Task: estimate the RS-DDH result for ordered Mg₀.₃₇₅Cd₀.₂₅Zn₀.₃₇₅O (#8).
Answer: calculated widest band gap in the vicinity of the Fermi level 2.828 eV and calculated E_LUMO − E_HOMO 2.828 eV

Q: What does r2SCAN give for the neutral Y vacancy (V(Y)) (12-fold site) in yttrium palladium silicide (Y₂Pd₅Si₂) (#123) (36 atoms/cell)?
A: The density of electronic states g(E) within roughly 0.4 eV on either side of the Fermi level is 0.430 states/eV per atom.

Q: What does PET-OMat-S (machine-learned potential) give for the (0001) surface of Pd2Ag7 (P-31m) (6.9 Å film)?
A: The surface energy per unit area is 0.8 J m-2.

Task: estimate the BEEF-vdW result for Sc4SnBiN2 (P-6m2).
Answer: density of electronic states g(E) within roughly 0.4 eV on either side of the Fermi level 0.456 states/eV per atom

Q: What does PET-OMat-S (machine-learned potential) give for substitutional Ir on the In site (Ir(In)) in chalcopyrite InAgSe₂ (substituted fraction x = 1/10)?
A: The energy of substitution is 2.9 eV.

Q: What does HISS give for the (11-20) face of Ti₂HfSiC₄ (#156) (d_slab = 6.7 Å)?
A: The IP is 4.5 eV.

Task: estimate the HSE06 result for the (110) surface of ZrTiCu (I4mm) (8.6 Å film).
Answer: calculated bandgap energy 0.0 eV

Q: What does r2SCAN give for a film with its surfaces parallel to the (110) planes of lead tin selenide (Pb₃SnSe₄) (thickness ≈ 12 Å, indexed as {100} in the underlying cubic cell, Cd substituted for the outermost Sn)?
A: The IP is 4.1 eV.

Q: What does HISS give for scandium telluride (Sc₂Te₃) (#167)?
A: The electron band mass is 0.51 m_0.

Q: What does SevenNet-0 (machine-learned potential) give for the (001) face of Pt-Cu compound PtCu₂ (#141) (d_slab = 22.3 Å)?
A: The surface energy per unit area is 1.7 J m-2.

Task: estimate the SOGGA result for the (010) face of silver gallium telluride (AgGaTe₂) (#14) (d_slab = 8.2 Å).
Answer: calculated bandgap energy 1.2 eV
As measured, bulk AgGaTe2 (chalcopyrite, I-42d) has a band gap of 1.32 eV (298 K, direct).

Q: What does PBEsol give for substitutional Cu on the Ni site (Cu(Ni)) in Ru-Co-Ni-Al compound RuCo₂NiAl₄ (#5) (substituted fraction x = 1/4)?
A: The unit-cell edge length a is 5.787 angstrom, the lattice parameter b is 11.32 angstrom, the unit-cell parameter c is 2.924 angstrom, the average distance from the dopant site to its 14 nearest neighbors is 2.681 angstrom and the volumetric strain based on volume per atom is 0.563 %.

Task: estimate the r2SCAN result for the Ni-Pt-Bi compound NiPtBi₂ (#164).
Answer: density of electronic states g(E) within roughly 0.2 eV on either side of the Fermi level 0.534 states/eV per atom and avg. Fermi velocity vF 7.564 10⁵ m/s

Task: estimate the HSE06 result for a neutral O interstitial in MgZn7O8 (C2/m) (48-atom cell, from the pure elements).
Answer: formation energy E_f 2.1 eV

Q: What does HSEsol give for a neutral V vacancy in a sheet of VCdI4 (36-atom cell)?
A: The CBM depth below vacuum is 5.1 eV.

Task: estimate the HSE06 result for substitutional Ni on the Sn site (Ni(Sn)) in chalcopyrite SnZnP₂ (substituted fraction x = 1/10).
Answer: calculated widest band gap in the vicinity of the Fermi level 0.609 eV, net spin magnetic moment per cell 2 Bohr magnetons and maximum atom-resolved spin moment 1.026 Bohr magnetons
As measured, undoped SnZnP2 (I-42d) has a band gap of 1.45 eV (298 K).